Simulation summary

La2Zr2O5Te2 [I4/mmm] / PBEsol / lowest zone-center optical phonon frequency (negative if imaginary) 43.16 1/cm
Sr3ZnN [R-3m], Al substituting for Zn, 1 in 7 / SG4 / mean density of states in a window of roughly ±0.4 eV centred on E_F 0.783 states/eV per atom
intermetallic Ir3InAl2 [P4/mmm] / PBEsol (remark: doubtful) / mean density of states in a window of roughly ±0.4 eV centred on E_F 0.254 states/eV per atom
barium osmium hydride (Ba2OsH6) [Fm-3m], (111) surface, 9.2 Å film / PBEsol / surface energy σ 0.42 J m-2
intermetallic Cu8GaAl2 [P-1] / r²SCAN / lattice constant a 3.718 Å / b-axis lattice constant 5.837 Å / c 6.742 Å / mass per unit volume 7.827 g/cm^3 / mean distance to the closest neighbouring atom 2.525 Å / minimum interatomic distance 2.503 Å
IrB [P4/nmm], (100) surface, 8.5 Å film / r2SCAN+SOC / calculated bandgap energy 0.00 eV
LaSc5Rh4 [P4/mmm] / optB88-vdW (remark: doubtful) / mean density of states in a window of roughly ±0.2 eV centred on E_F 0.648 states/eV per atom
Rb2MgCdF6 [Fm-3m], (110) surface, 11.9 Å film / PBEsol / electron affinity (EA) 3.98 eV
purple plague (AuAl2), point defect Sc(Au), 1 in 16 / BEEF-vdW (remark: doubtful) / mean density of states in a window of roughly ±0.4 eV centred on E_F 0.303 states/eV per atom
ordered In0.75Ga0.25As [P3m1] / r²SCAN / lattice constant a 4.233 Å / c 13.97 Å / mass per unit volume 5.471 g/cm^3 / mean distance to the closest neighbouring atom 2.572 Å / minimum interatomic distance 2.467 Å
CdSbO3 [R3], neutral Sb vacancy (site 1 of 2), 30-atom cell / r²SCAN / average outward breathing displacement of the defect's nearest neighbours 0.032 Å / maximum atomic displacement in the host lattice 2.743 Å
Zn2AlInN2O2 [Pc] / PBEsol / average electron effective mass 0.16 m_e
W4Te3Se9 [P1] / r2SCAN+rVV10 / Se–neighbour distance averaged over the 2 closest atoms 2.593 Å
scandium indium gallium nitride (ScIn2GaN4) [Cm], point defect Cd(Sc), 1 in 4 / PBEsol / energy of substitution 5.83 eV
MgAl4O7 [C2/c], neutral Al interstitial, 48-atom cell, from the pure elements / TM (remark: doubtful: it includes the strain energy of another functional's geometry) / E_f 4.35 eV
Ag4Zn2Sn2S2Te5I [P1], middle pair / r²SCAN (remark: doubtful) / pairwise interaction energy ΔE_int (positive = repulsive) -0.319 eV